DFT results

With r²SCAN, we obtain for C on Si's site next to interstitial Cu in α-quartz SiO2 in P3221 (charge 0, C1 symmetry, local vibrational mode: the 2nd highest of 3, mainly a stretch of O-C) (remark: its lab check passed, but had no case like this) a harmonic vibrational frequency shift on substituting ¹³C for the defect's ¹²C of -26.6 cm^-1 and a ¹⁶O → ¹⁸O isotope shift of the harmonic frequency for an O atom 1.29 Å from the defect C atom of -33.3 cm^-1.
With r²SCAN, we obtain for a complex of an interstitial H atom and Sc substituting for Hf (Hᵢ–Sc_Hf) in polar orthorhombic HfO₂ in Pca2₁, No. 29 (charge -2, C1 symmetry, local vibrational mode: the 3rd highest of 3) a H→D isotope shift of the defect's harmonic vibrational frequency of -268.4 cm^-1 and a harmonic isotopic frequency ratio ω_H/ω_D (D substituted for the H atom of the defect) of 1.319.
Calculations on a complex of O substituting for As and Be substituting for Ga (O_As–Be_Ga) in zinc-blende GaAs (charge 0, C3v symmetry, local vibrational mode: the 3rd highest of 3, shared by the defect's O and Be) with r²SCAN yield a ν_harm(¹⁸O) − ν_harm(¹⁶O) for isotopic substitution of the defect O of -2.3 cm^-1.
With r²SCAN, we obtain for a complex of an interstitial O atom and a substitutional B atom (Oᵢ–B_Ge) in diamond-cubic Ge (at the measured lattice, charge -1, C1 but nearly Cs symmetry, local vibrational mode: the 4th highest of 5, an asymmetric Ge-B-Ge stretch) a ¹¹B→¹⁰B isotope shift of the harmonic frequency for the defect's B atom of 21.9 cm^-1.
With r²SCAN, we obtain for a complex of the N self-interstitial and Y substituting for Al (Nᵢ–Y_Al) in 2H-AlN (charge 0, Cs symmetry, local vibrational mode: the only one, mainly a stretch of N-N) a harmonic ¹⁴N → ¹⁵N isotope shift for the defect N atom of -21.6 cm^-1 and a harmonic isotopic shift on substituting ¹⁵N for ¹⁴N at a site 1.35 Å from the defect's N of -22.0 cm^-1.
With r²SCAN, we obtain for Si on La's site next to interstitial H in hexagonal La2O3 in P-3m1 (charge 0, Cs symmetry, local vibrational mode: the highest of 7) a H→D isotope shift of the defect's harmonic vibrational frequency of -311.7 cm^-1 and a harmonic isotopic frequency ratio ω_H/ω_D (D substituted for the H atom of the defect) of 1.393.
With r²SCAN, we obtain for Be on Al's site next to O on As's site in zinc-blende AlAs in F-43m (charge 0, C3v symmetry, local vibrational mode: the 7th highest of 7, 2-fold degenerate, in a phonon gap) (remark: its lab check passed, but had no case like this) a ν_harm(¹⁸O) − ν_harm(¹⁶O) for isotopic substitution of the defect O of -2.0 cm^-1.
Calculations on Si on Ga's site next to Zn on Ga's site in wurtzite GaN in P63mc (charge 0, C1 symmetry, local vibrational mode: the 4th highest of 8, mainly a stretch of N-Si) with r²SCAN (remark: may lie within the host's longitudinal optical band) yield a change in harmonic wavenumber when the defect's silicon-28 atom is replaced by silicon-30 of -4.4 cm^-1.
With r²SCAN, we obtain for a complex of N substituting for O and In substituting for Zn (N_O–In_Zn) in wurtzite ZnO (charge 0, C3v symmetry, local vibrational mode: the 2nd highest of 2, 2-fold degenerate) (remark: its lab check passed, but had no case like this) a harmonic ¹⁴N → ¹⁵N isotope shift for the defect N atom of -17.0 cm^-1.
With r²SCAN, we obtain for a complex of a Zr vacancy and P substituting for Si (V_Zr–P_Si) in zircon-type ZrSiO₄ (charge -1, C1 symmetry, local vibrational mode: the highest of 3 found about its light atoms, mainly a stretch of O-P) (remark: its lab check passed, but had no case like this) a ¹⁶O → ¹⁸O isotope shift of the harmonic frequency for an O atom 1.50 Å from the defect P atom of -30.9 cm^-1.
Calculations on N on P's site next to a vacancy of In in zinc-blende InP in F-43m (charge -3, C3v symmetry, local vibrational mode: the highest of 2, 2-fold degenerate) with r²SCAN yield a harmonic ¹⁴N → ¹⁵N isotope shift for the defect N atom of -18.4 cm^-1.
With r²SCAN, we obtain for a complex of N substituting for O and N substituting for O (N_O–N_O) in beta-Ga₂O₃ in C2/m, No. 12 (charge +2, at a 3-fold site of O, Ci symmetry, local vibrational mode: the only one, mainly a stretch of N-N) (remark: its lab check passed, but had no case like this) a ¹⁴N → ¹⁵N isotope shift of the harmonic frequency with both defect N atoms substituted of -52.5 cm^-1.
Calculations on a complex of Si substituting for Ge and Hf substituting for Ge (Si_Ge–Hf_Ge) in hexagonal GeO₂ (charge 0, C1 symmetry, local vibrational mode: the 5th highest of 9, in a phonon gap) with r²SCAN (remark: its lab check passed, but had no case like this) yield a change in harmonic wavenumber when the defect's silicon-28 atom is replaced by silicon-30 of -7.6 cm^-1 and a ¹⁶O → ¹⁸O isotope shift of the harmonic frequency for an O atom 1.62 Å from the defect Si atom of -7.7 cm^-1.
With r²SCAN, we obtain for a complex of C substituting for S and C substituting for S (C_S–C_S) in tungstenite (WS₂) in P6₃/mmc, No. 194 (2H polytype, at the measured lattice, charge -2, D3h symmetry, local vibrational mode: the highest of 5, shared by the defect's C and C, 2-fold degenerate) a harmonic vibrational frequency shift on substituting ¹³C for both ¹²C atoms of the defect of -27.0 cm^-1.
With r²SCAN, we obtain for a complex of the O self-interstitial and Cl substituting for O (Oᵢ–Cl_O) in monoclinic ZrO₂ (charge +1, at a 3-fold site of O, C1 symmetry, local vibrational mode: the only one, mainly a stretch of O-O) (remark: its lab check passed, but had no case like this) a ν_harm(¹⁸O) − ν_harm(¹⁶O) for isotopic substitution of the defect O of -24.6 cm^-1 and an isotopic shift in harmonic frequency on substituting ¹⁸O for ¹⁶O at a site 1.48 Å from the defect's O of -25.0 cm^-1.
With r²SCAN, we obtain for a complex of an O vacancy and N substituting for O (V_O–N_O) in cubic Sc₂O₃ in Ia-3, No. 206 (charge +1, C1 symmetry, local vibrational mode: the only one, mainly a stretch of Sc-N) (remark: its lab check passed, but had no case like this) a harmonic ¹⁴N → ¹⁵N isotope shift for the defect N atom of -16.2 cm^-1.
With r²SCAN, we obtain for a complex of an interstitial H atom and an interstitial H atom (Hᵢ–Hᵢ) in zinc-blende ZnS in F-43m, No. 216 (charge 0, D2d symmetry, local vibrational mode: the highest of 4, mainly a stretch of H-H) a Δω_harm (H → D at both defect H atoms) of -1247.2 cm^-1 and a H/D wavenumber ratio in the harmonic approximation on deuteration of both of the defect's hydrogen atoms of 1.414.
Calculations on an interstitial N atom (Nᵢ) in C in Fd-3m, No. 227 (charge 0, C2v symmetry, local vibrational mode: the highest of 2, mainly a stretch of C-N) with r²SCAN yield a harmonic ¹⁴N → ¹⁵N isotope shift for the defect N atom of -28.9 cm^-1 and a harmonic wavenumber shift on replacing ¹²C with ¹³C at a neighboring site 1.27 Å from the defect N atom of -37.6 cm^-1.